Simulation summary

LaYSb [I4/mmm] / r2SCAN+rVV10 / plasma frequency 3.39 eV / root mean square (RMS) electron velocity on the Fermi surface 4.20 ×10⁵ m/s / interconnect figure of merit ρλ 19.7 ×10⁻¹⁶ Ω m² / minimum plasma energy ħω_p 2.01 eV / largest principal value of ω_p 3.91 eV / figure of merit ρλ along the optimal transport axis 15.6 ×10⁻¹⁶ Ω m²
CaPd₂O₄ [I4₁/a] / DFT (r2SCAN) / plasma frequency 2.57 eV / root mean square (RMS) electron velocity on the Fermi surface 2.44 ×10⁵ m/s / interconnect figure of merit ρλ 20.0 ×10⁻¹⁶ Ω m² / minimum plasma energy ħω_p 1.74 eV / largest principal value of ω_p 2.90 eV / figure of merit ρλ along the optimal transport axis 16.8 ×10⁻¹⁶ Ω m²
Ca6Au5P [Immm] / DFT (r2SCAN) / plasma frequency 3.68 eV / root mean square (RMS) electron velocity on the Fermi surface 5.43 ×10⁵ m/s / interconnect figure of merit ρλ 21.5 ×10⁻¹⁶ Ω m² / minimum plasma energy ħω_p 2.74 eV / largest principal value of ω_p 4.34 eV / figure of merit ρλ along the optimal transport axis 16.8 ×10⁻¹⁶ Ω m²
PdPt₁₄Ga [Amm2] / DFT (r2SCAN) / plasma frequency 4.55 eV / root mean square (RMS) electron velocity on the Fermi surface 2.79 ×10⁵ m/s / interconnect figure of merit ρλ 7.70 ×10⁻¹⁶ Ω m² / minimum plasma energy ħω_p 2.63 eV / largest principal value of ω_p 5.34 eV / figure of merit ρλ along the optimal transport axis 5.88 ×10⁻¹⁶ Ω m²
CaRu₂P₂ [I4/mmm] / DFT (r2SCAN) / plasma frequency 4.21 eV / root mean square (RMS) electron velocity on the Fermi surface 6.63 ×10⁵ m/s / interconnect figure of merit ρλ 18.6 ×10⁻¹⁶ Ω m² / minimum plasma energy ħω_p 3.85 eV / largest principal value of ω_p 4.84 eV / figure of merit ρλ along the optimal transport axis 14.4 ×10⁻¹⁶ Ω m²
Hf₁₅Zr [P6̄m2] / DFT (r2SCAN) / plasma frequency 4.08 eV / root mean square (RMS) electron velocity on the Fermi surface 4.82 ×10⁵ m/s / interconnect figure of merit ρλ 14.9 ×10⁻¹⁶ Ω m² / minimum plasma energy ħω_p 4.06 eV / largest principal value of ω_p 4.11 eV / figure of merit ρλ along the optimal transport axis 13.7 ×10⁻¹⁶ Ω m²
Ag₂Au₃In₂ [C2/m] / DFT (r2SCAN) / plasma frequency 7.59 eV / root mean square (RMS) electron velocity on the Fermi surface 12.0 ×10⁵ m/s / interconnect figure of merit ρλ 10.6 ×10⁻¹⁶ Ω m² / minimum plasma energy ħω_p 7.29 eV / largest principal value of ω_p 7.73 eV / figure of merit ρλ along the optimal transport axis 9.94 ×10⁻¹⁶ Ω m²
Ba₆Ag₂Zn [Fmmm] / r2SCAN+rVV10 / plasma frequency 3.00 eV / root mean square (RMS) electron velocity on the Fermi surface 3.96 ×10⁵ m/s / interconnect figure of merit ρλ 22.7 ×10⁻¹⁶ Ω m² / minimum plasma energy ħω_p 2.81 eV / largest principal value of ω_p 3.29 eV / figure of merit ρλ along the optimal transport axis 18.6 ×10⁻¹⁶ Ω m²
Ag₅ZnGa₂ [Pbam] / DFT (r2SCAN) / plasma frequency 7.68 eV / root mean square (RMS) electron velocity on the Fermi surface 11.4 ×10⁵ m/s / interconnect figure of merit ρλ 9.80 ×10⁻¹⁶ Ω m² / minimum plasma energy ħω_p 7.59 eV / largest principal value of ω_p 7.79 eV / figure of merit ρλ along the optimal transport axis 9.39 ×10⁻¹⁶ Ω m²
Fe₃Zn₂₂ [C2/m] / DFT (r2SCAN) / plasma frequency 4.58 eV / root mean square (RMS) electron velocity on the Fermi surface 6.63 ×10⁵ m/s / interconnect figure of merit ρλ 19.7 ×10⁻¹⁶ Ω m² / minimum plasma energy ħω_p 4.20 eV / largest principal value of ω_p 4.88 eV / figure of merit ρλ along the optimal transport axis 17.3 ×10⁻¹⁶ Ω m²
TiVH₄ [P4/mmm] / DFT (r2SCAN) / plasma frequency 3.56 eV / root mean square (RMS) electron velocity on the Fermi surface 3.61 ×10⁵ m/s / interconnect figure of merit ρλ 14.5 ×10⁻¹⁶ Ω m² / minimum plasma energy ħω_p 2.62 eV / largest principal value of ω_p 3.94 eV / figure of merit ρλ along the optimal transport axis 11.7 ×10⁻¹⁶ Ω m²
PdSn₆Bi₂ [P6̄2m] / r2SCAN+rVV10 / plasma frequency 4.68 eV / root mean square (RMS) electron velocity on the Fermi surface 7.46 ×10⁵ m/s / interconnect figure of merit ρλ 18.0 ×10⁻¹⁶ Ω m² / minimum plasma energy ħω_p 4.59 eV / largest principal value of ω_p 4.87 eV / figure of merit ρλ along the optimal transport axis 15.9 ×10⁻¹⁶ Ω m²
CaZn₃Si [Imma] / DFT (r2SCAN) / plasma frequency 4.77 eV / root mean square (RMS) electron velocity on the Fermi surface 7.61 ×10⁵ m/s / interconnect figure of merit ρλ 17.4 ×10⁻¹⁶ Ω m² / minimum plasma energy ħω_p 4.27 eV / largest principal value of ω_p 5.27 eV / figure of merit ρλ along the optimal transport axis 14.6 ×10⁻¹⁶ Ω m²
W6Mo [R-3] / DFT (r2SCAN) / plasma frequency 7.01 eV / root mean square (RMS) electron velocity on the Fermi surface 8.63 ×10⁵ m/s / interconnect figure of merit ρλ 9.10 ×10⁻¹⁶ Ω m² / minimum plasma energy ħω_p 6.89 eV / largest principal value of ω_p 7.23 eV / figure of merit ρλ along the optimal transport axis 8.64 ×10⁻¹⁶ Ω m²
ScNiPdZn [F4̄3m] / DFT (r2SCAN) / plasma frequency 6.30 eV / root mean square (RMS) electron velocity on the Fermi surface 6.05 ×10⁵ m/s / interconnect figure of merit ρλ 7.71 ×10⁻¹⁶ Ω m²
BaNi3Sb2 [C2/m] / DFT (r2SCAN) / plasma frequency 2.88 eV / root mean square (RMS) electron velocity on the Fermi surface 3.37 ×10⁵ m/s / interconnect figure of merit ρλ 21.1 ×10⁻¹⁶ Ω m² / minimum plasma energy ħω_p 1.25 eV / largest principal value of ω_p 4.46 eV / figure of merit ρλ along the optimal transport axis 9.02 ×10⁻¹⁶ Ω m²
Dy₂Fe₁₄Al₃ [R3̄m] / DFT (r2SCAN) / plasma frequency 2.90 eV / root mean square (RMS) electron velocity on the Fermi surface 2.26 ×10⁵ m/s / interconnect figure of merit ρλ 20.3 ×10⁻¹⁶ Ω m² / minimum plasma energy ħω_p 2.85 eV / largest principal value of ω_p 2.98 eV / figure of merit ρλ along the optimal transport axis 20.1 ×10⁻¹⁶ Ω m²
HoCoSn [Pnma] / DFT (r2SCAN) / plasma frequency 1.56 eV / root mean square (RMS) electron velocity on the Fermi surface 1.96 ×10⁵ m/s / interconnect figure of merit ρλ 43.8 ×10⁻¹⁶ Ω m² / minimum plasma energy ħω_p 1.49 eV / largest principal value of ω_p 1.62 eV / figure of merit ρλ along the optimal transport axis 43.5 ×10⁻¹⁶ Ω m²
Pu₂Pt [Pnma] / DFT (r2SCAN) / plasma frequency 1.72 eV / root mean square (RMS) electron velocity on the Fermi surface 1.53 ×10⁵ m/s / interconnect figure of merit ρλ 34.1 ×10⁻¹⁶ Ω m² / minimum plasma energy ħω_p 1.69 eV / largest principal value of ω_p 1.75 eV / figure of merit ρλ along the optimal transport axis 32.9 ×10⁻¹⁶ Ω m²
LaSiAs₃ [Pbca] / DFT (r2SCAN) / plasma frequency 3.91 eV / root mean square (RMS) electron velocity on the Fermi surface 7.61 ×10⁵ m/s / interconnect figure of merit ρλ 30.4 ×10⁻¹⁶ Ω m² / minimum plasma energy ħω_p 0.71 eV / largest principal value of ω_p 4.78 eV / figure of merit ρλ along the optimal transport axis 20.6 ×10⁻¹⁶ Ω m²
Pd₈AuGa₂ [Immm] / DFT (r2SCAN) / plasma frequency 4.04 eV / root mean square (RMS) electron velocity on the Fermi surface 5.01 ×10⁵ m/s / interconnect figure of merit ρλ 16.8 ×10⁻¹⁶ Ω m² / minimum plasma energy ħω_p 3.88 eV / largest principal value of ω_p 4.21 eV / figure of merit ρλ along the optimal transport axis 15.1 ×10⁻¹⁶ Ω m²
Cr₂Mn₂₁C₆ [P1] / DFT (r2SCAN) / plasma frequency 0.71 eV / root mean square (RMS) electron velocity on the Fermi surface 0.72 ×10⁵ m/s / interconnect figure of merit ρλ 77.1 ×10⁻¹⁶ Ω m² / minimum plasma energy ħω_p 0.63 eV / largest principal value of ω_p 0.82 eV / figure of merit ρλ along the optimal transport axis 61.8 ×10⁻¹⁶ Ω m²
CaAu₁₂In₆ [R3̄] / DFT (r2SCAN) / plasma frequency 4.77 eV / root mean square (RMS) electron velocity on the Fermi surface 7.52 ×10⁵ m/s / interconnect figure of merit ρλ 17.3 ×10⁻¹⁶ Ω m² / minimum plasma energy ħω_p 4.45 eV / largest principal value of ω_p 5.34 eV / figure of merit ρλ along the optimal transport axis 14.5 ×10⁻¹⁶ Ω m²
U₄Al₇Si₅ [I4/mmm] / DFT (r2SCAN) / plasma frequency 2.25 eV / root mean square (RMS) electron velocity on the Fermi surface 2.40 ×10⁵ m/s / interconnect figure of merit ρλ 26.1 ×10⁻¹⁶ Ω m² / minimum plasma energy ħω_p 2.21 eV / largest principal value of ω_p 2.27 eV / figure of merit ρλ along the optimal transport axis 25.4 ×10⁻¹⁶ Ω m²
WPd7 [I4/mmm] / DFT (r2SCAN) / plasma frequency 3.84 eV / root mean square (RMS) electron velocity on the Fermi surface 3.36 ×10⁵ m/s / interconnect figure of merit ρλ 13.1 ×10⁻¹⁶ Ω m² / minimum plasma energy ħω_p 3.80 eV / largest principal value of ω_p 3.86 eV / figure of merit ρλ along the optimal transport axis 13.0 ×10⁻¹⁶ Ω m²
Ca₆ZnAl [I4/mmm] / DFT (r2SCAN) / plasma frequency 3.39 eV / root mean square (RMS) electron velocity on the Fermi surface 4.63 ×10⁵ m/s / interconnect figure of merit ρλ 21.5 ×10⁻¹⁶ Ω m² / minimum plasma energy ħω_p 2.89 eV / largest principal value of ω_p 4.20 eV / figure of merit ρλ along the optimal transport axis 14.8 ×10⁻¹⁶ Ω m²
YGa₂Sn₂ [Cmcm] / DFT (r2SCAN) / plasma frequency 5.37 eV / root mean square (RMS) electron velocity on the Fermi surface 7.80 ×10⁵ m/s / interconnect figure of merit ρλ 14.3 ×10⁻¹⁶ Ω m² / minimum plasma energy ħω_p 4.18 eV / largest principal value of ω_p 5.97 eV / figure of merit ρλ along the optimal transport axis 12.2 ×10⁻¹⁶ Ω m²
CoS₂ [Pa3̄] / DFT (r2SCAN) / plasma frequency 2.52 eV / root mean square (RMS) electron velocity on the Fermi surface 3.19 ×10⁵ m/s / interconnect figure of merit ρλ 30.4 ×10⁻¹⁶ Ω m² / spin polarisation of the current 100 %
Mg₄In₂Sn₃ [P1̄] / DFT (r2SCAN) / plasma frequency 6.48 eV / root mean square (RMS) electron velocity on the Fermi surface 9.66 ×10⁵ m/s / interconnect figure of merit ρλ 12.1 ×10⁻¹⁶ Ω m² / minimum plasma energy ħω_p 6.02 eV / largest principal value of ω_p 6.80 eV / figure of merit ρλ along the optimal transport axis 11.3 ×10⁻¹⁶ Ω m²
Hf₂W₄Al₃C₃ [C2/c] / DFT (r2SCAN) / plasma frequency 2.16 eV / root mean square (RMS) electron velocity on the Fermi surface 2.43 ×10⁵ m/s / interconnect figure of merit ρλ 27.7 ×10⁻¹⁶ Ω m² / minimum plasma energy ħω_p 1.77 eV / largest principal value of ω_p 2.51 eV / figure of merit ρλ along the optimal transport axis 20.9 ×10⁻¹⁶ Ω m²
InHfS₂ [P3m1] / r2SCAN+rVV10 / plasma frequency 4.29 eV / root mean square (RMS) electron velocity on the Fermi surface 6.28 ×10⁵ m/s / interconnect figure of merit ρλ 18.2 ×10⁻¹⁶ Ω m² / minimum plasma energy ħω_p 1.74 eV / largest principal value of ω_p 5.11 eV / figure of merit ρλ along the optimal transport axis 13.0 ×10⁻¹⁶ Ω m²
La₂Pt₄InSi₃ [P4̄m2] / DFT (r2SCAN) / plasma frequency 4.28 eV / root mean square (RMS) electron velocity on the Fermi surface 5.21 ×10⁵ m/s / interconnect figure of merit ρλ 14.8 ×10⁻¹⁶ Ω m² / minimum plasma energy ħω_p 2.19 eV / largest principal value of ω_p 5.01 eV / figure of merit ρλ along the optimal transport axis 10.8 ×10⁻¹⁶ Ω m²